Crystal	System	Functional	Remark	Result
α-cristobalite SiO2(101) with 4.9 single silanols per nm²	C atom (in C6H16HfN2O; bonded to 3 H and C; one of 2 alike) of the adsorbed product of the step O-Hf(NEtMe)3* + O → O-HfO(NEtMe)2* + NEtMe (earlier: Hf(NEtMe)4 binds at O-H and loses NEtMe as HNEtMe), coverage 0.61 per nm²	PBEsol ΔSCF on r²SCAN+rVV10 geometries	its lab check passed, but had no case like this; the product may have lower forms	core-level C 1s binding energy (from the vacuum level of the adsorbate-free surface, calibrated to one measured line) 290.26 eV
surface-hydroxylated m-HfO2(-111) (2.3 OH_t and 2.3 OH_br per nm²)	C atom (in C2H6GaO; bonded to 2 H, C and Ga) of the adsorbed product of the step O-GaEt2* + H2O → O-GaEt(OH)* + C2H6 (earlier: GaEt3 binds at O-H and loses Et as C2H6), adsorption density 0.76 nm⁻²	HSE06 ΔSCF on r²SCAN+rVV10 geometries	its lab check passed, but had no case like this; the product may have lower forms	core-level C 1s binding energy (from the vacuum level of the adsorbate-free surface, calibrated to one measured line) 289.65 eV
clean (110) surface of RuAl	C atom (bonded to O and 2 C) of intact adsorbed phenol, adsorption density 1.00 nm⁻²	RPBE ΔSCF on r²SCAN+rVV10 geometries	its lab check passed, but had no case like this	core-level C 1s binding energy (from the Fermi level, calibrated to one measured line) 285.74 eV
non-crystalline Si3N4 with 4.3 F and 4.3 NH terminations per nm²	C atom (bonded to 3 H and O) of intact adsorbed MeOH, adsorption density 0.86 nm⁻²	HSE06 ΔSCF on r²SCAN+rVV10 geometries	its lab check passed, but had no case like this; one small patch, and a learned potential made the glass; the surface is metastable, as it has a lower form	core-level C 1s binding energy (from the vacuum level of the adsorbate-free surface, calibrated to one measured line) 292.24 eV